DFT results

When a Zn atom (bonded to 4 O at 1.92 to 2.13 Å) in amorphous In-Ga-Zn oxide (In:Ga:Zn = 5:1:3) (defect-free, quenched sample 2) is calculated with r2SCAN with semicore states (remark: such values missed their lab check; a learned potential made the glass), the electric quadrupole interaction constant C_Q(⁶⁷Zn) is 22.2 MHz. We ran HSE06 on r2SCAN geometries on a Zn atom (bonded to 4 O; 3.47 Å from the defect) at an O vacancy (charge 0; the missing O was bonded to 2 Ga and 1 Zn; nearest metals Zn at 1.6 Å, Ga at 1.8 Å, Ga at 1.8 Å, Zn at 3.2 Å and In at 3.4 Å) in non-crystalline InGaZnO4 formed by cooling at 270 kelvin per picosecond (remark: such values missed their lab check; a learned potential made the glass) and found that its electric quadrupole interaction constant C_Q(⁶⁷Zn) is 22.0 MHz. When a Zn atom (neighbours O at 1.98, 1.98 and 2.06 Å; H at 1.64 Å; nearest metal Zn at 2.88 Å; 1.64 Å from the defect) at an O vacancy holding two H (charge 0; as two H on metals; the missing O was bonded to 1 In and 3 Zn; nearest metals Zn at 2.1 Å, Zn at 2.1 Å, Zn at 2.3 Å, In at 2.3 Å and Zn at 3.2 Å) in amorphous In-Zn mixed oxide with a molar In-to-Zn ratio of 1:3 is calculated with LAK on r2SCAN geometries (remark: such values missed their lab check; a learned potential made the glass), the electric quadrupole interaction constant C_Q(⁶⁷Zn) is 20.1 MHz and the EFG asymmetry parameter η is 0.58. When a Zn atom (bonded to 4 O at 1.93 to 2.02 Å) in In-Ga-Zn oxide (amorphous, 5:1:6 metal atomic ratio) (defect-free, melt-quenched sample 3) is calculated with LAK on r2SCAN geometries (remark: such values missed their lab check; a learned potential made the glass), the electric quadrupole interaction constant C_Q(⁶⁷Zn) is 15.0 MHz. When a Zn atom (bonded to 4 O; 3.43 Å from the defect) at interstitial H (charge -1; as H on metal; nearest metals Zn at 1.8 Å, In at 1.8 Å, Ga at 2.6 Å, Zn at 2.9 Å and Zn at 3.0 Å) in amorphous In-Ga-Zn oxide (In:Ga:Zn = 1:3:2) is calculated with DFT (r2SCAN) (remark: such values missed their lab check; a learned potential made the glass; usually not the lowest form at this charge), the electric quadrupole interaction constant C_Q(⁶⁷Zn) is 25.7 MHz and the EFG asymmetry parameter η is 0.74. We ran LAK on r2SCAN geometries on a Zn atom (bonded to 4 O; 3.72 Å from the defect) at interstitial H (charge -1; as H on metal; nearest metals Zn at 1.6 Å, Zn at 1.7 Å, Zn at 2.7 Å, Zn at 2.8 Å and In at 2.8 Å) in amorphous In-Zn mixed oxide with a molar In-to-Zn ratio of 1:5 (remark: such values missed their lab check; a learned potential made the glass; usually not the lowest form at this charge) and found that its electric quadrupole interaction constant C_Q(⁶⁷Zn) is 21.3 MHz. We ran HSE06 on r2SCAN geometries on a Zn atom (bonded to 4 O at 1.96 to 2.08 Å) in In-Ga-Zn oxide (amorphous, 3:1:2 metal atomic ratio) (defect-free, melt-quenched sample 1) (remark: such values missed their lab check; a learned potential made the glass) and found that its electric quadrupole interaction constant C_Q(⁶⁷Zn) is 19.6 MHz. We ran r2SCAN with semicore states on a Zn atom (bonded to 5 O at 1.94 to 2.26 Å) in amorphous In-Zn mixed oxide with a molar In-to-Zn ratio of 2:1 (defect-free, melt-quenched sample 1) (remark: such values missed their lab check; a learned potential made the glass) and found that its electric quadrupole interaction constant C_Q(⁶⁷Zn) is 21.6 MHz. When a Zn atom (bonded to 4 O; 2.62 Å from the defect) at interstitial H (charge -1; as H on metal; nearest metals Zn at 1.7 Å, Zn at 1.8 Å, Zn at 2.4 Å, Zn at 2.6 Å and Zn at 2.6 Å) in In-Ga-Zn oxide (amorphous, 1:1:4 metal atomic ratio) is calculated with HSE06 on r2SCAN geometries (remark: such values missed their lab check; a learned potential made the glass; usually not the lowest form at this charge), the electric quadrupole interaction constant C_Q(⁶⁷Zn) is 13.4 MHz. When a Zn atom (bonded to 4 O; 2.71 Å from the defect) at an O vacancy holding one H (charge +1; as H on metal; the missing O was bonded to 1 In and 3 Zn; nearest metals Zn at 1.9 Å, Zn at 2.0 Å, Zn at 2.1 Å, Zn at 2.7 Å and In at 3.0 Å) in amorphous In-Zn mixed oxide with a molar In-to-Zn ratio of 1:1 is calculated with HSE06 on r2SCAN geometries (remark: such values missed their lab check; a learned potential made the glass; includes a lasting rearrangement of the glass; the sign means little, as η is near 1), the electric quadrupole interaction constant C_Q(⁶⁷Zn) is -20.4 MHz. We ran DFT (r2SCAN) on a Zn atom (bonded to 5 O; 3.65 Å from the defect) at an O vacancy holding one H (charge +1; as H on metal; the missing O was bonded to 2 In and 2 Zn; nearest metals Zn at 1.9 Å, In at 2.1 Å, In at 2.3 Å, Zn at 2.9 Å and Zn at 3.5 Å) in amorphous In-Zn mixed oxide with a molar In-to-Zn ratio of 1:2 (remark: such values missed their lab check; a learned potential made the glass) and found that its electric quadrupole interaction constant C_Q(⁶⁷Zn) is -16.6 MHz and its EFG asymmetry parameter η is 0.31. When a Zn atom (bonded to 4 O; to 5 O without the defect; 3.50 Å from the defect) at an O vacancy holding one H (charge -1; as H on metal; the missing O was bonded to 2 In and 1 Ga; nearest metals In at 1.9 Å, Ga at 2.1 Å, In at 2.3 Å, Zn at 2.7 Å and Zn at 3.2 Å) in In-Ga-Zn oxide (amorphous, 2:1:1 metal atomic ratio) is calculated with DFT (r2SCAN) (remark: such values missed their lab check; a learned potential made the glass; it may ionize in a larger cell; metals trap two of the electrons, and in HSE06 such forms are almost never as stable as charge +1), the electric quadrupole interaction constant C_Q(⁶⁷Zn) is 37.9 MHz and the EFG asymmetry parameter η is 0.39. We ran DFT (r2SCAN) on a Zn atom (bonded to 4 O; 2.53 Å from the defect) at interstitial H (charge -1; as a hydroxyl; nearest metals Zn at 2.4 Å, Zn at 2.5 Å, Zn at 2.6 Å, Zn at 2.8 Å and Ga at 2.8 Å) in amorphous Ga-Zn mixed oxide with a molar Ga-to-Zn ratio of 2:1 (remark: such values missed their lab check; a learned potential made the glass; metals trap two of the electrons, and in HSE06 such forms are almost never as stable as charge +1; includes a lasting rearrangement of the glass) and found that its electric quadrupole interaction constant C_Q(⁶⁷Zn) is 29.0 MHz and its EFG asymmetry parameter η is 0.43. When a Zn atom (bonded to 5 O; 2.67 Å from the defect) at interstitial H (charge +1; as a hydroxyl; nearest metals Ga at 2.4 Å, Zn at 2.7 Å, In at 2.7 Å, Ga at 2.8 Å and In at 3.0 Å) in amorphous In-Ga-Zn oxide (In:Ga:Zn = 1:2:1) is calculated with LAK on r2SCAN geometries (remark: such values missed their lab check; a learned potential made the glass; the sign means little, as η is near 1), the electric quadrupole interaction constant C_Q(⁶⁷Zn) is 15.3 MHz. We ran r2SCAN with semicore states on a Zn atom (bonded to 5 O at 1.91 to 2.43 Å) in In-Ga-Zn oxide (amorphous, 10:1:1 metal atomic ratio) (defect-free, melt-quenched sample 2) (remark: such values missed their lab check; a learned potential made the glass; the sign means little, as η is near 1) and found that its electric quadrupole interaction constant C_Q(⁶⁷Zn) is 21.2 MHz. We ran LAK on r2SCAN geometries on a Zn atom (bonded to 4 O; 3.17 Å from the defect) at interstitial H (charge +1; as a hydroxyl; nearest metals Zn at 2.3 Å, Zn at 2.4 Å, Zn at 2.5 Å, Zn at 2.7 Å and Zn at 3.0 Å) in amorphous Ga-Zn mixed oxide with a molar Ga-to-Zn ratio of 1:5 (remark: such values missed their lab check; a learned potential made the glass; the sign means little, as η is near 1) and found that its electric quadrupole interaction constant C_Q(⁶⁷Zn) is 23.2 MHz.